DFT results

| crystal | experiment | method | ΔH_f [eV per atom] |
|---|---|---|---|
| zinc-blende MnSb | MnSb (hexagonal, P63/mmc): formation enthalpy = -27.2 kJ/mol, or -0.141 eV/atom (298 K) | GGA-PBEsol | 0.6 |